{"formula": "BiZnBaAs", "sg": "I4/mmm", "xc": "r2SCAN+rVV10", "shortest Zn–As bond length [Å]": 2.61, "nearest-neighbour spacing d(Bi–Bi) [Å]": 3.12, "shortest Ba–As bond length [Å]": 3.45}
{"formula": "PtNbTa₂", "sg": "P4₂/mmc", "xc": "DFT (r2SCAN)", "nearest-neighbour spacing d(Nb–Nb) [Å]": 2.56, "nearest-neighbour spacing d(Ta–Ta) [Å]": 2.58, "shortest Ta–Pt bond length [Å]": 2.87}
{"formula": "CrRaS₃", "sg": "P6₃/mmc", "xc": "DFT (r2SCAN)", "shortest Cr–S bond length [Å]": 2.37, "shortest Ra–S bond length [Å]": 3.42}
{"formula": "Pd₈NiCr₂", "sg": "C2/m", "xc": "DFT (r2SCAN)", "shortest Cr–Pd bond length [Å]": 2.66, "shortest Ni–Pd bond length [Å]": 2.66}
{"formula": "Ta2PdPt", "sg": "Cmmm", "xc": "DFT (r2SCAN)", "shortest Pd–Pt bond length [Å]": 2.80, "nearest-neighbour spacing d(Ta–Ta) [Å]": 2.80}
{"formula": "Ni₃As₂", "sg": "C2/m", "xc": "DFT (r2SCAN)", "shortest Ni–As bond length [Å]": 2.30}
{"formula": "RuCu₃K₂F₁₂", "sg": "C2", "xc": "DFT (r2SCAN)", "shortest Cu–F bond length [Å]": 1.89, "shortest Ru–F bond length [Å]": 1.93, "shortest K–F bond length [Å]": 2.75}
{"formula": "AlZn₂SrSi", "sg": "Imm2", "xc": "DFT (r2SCAN)", "shortest Zn–Si bond length [Å]": 2.50, "nearest-neighbour spacing d(Zn–Zn) [Å]": 2.57, "shortest Al–Si bond length [Å]": 2.59, "shortest Sr–Si bond length [Å]": 3.22}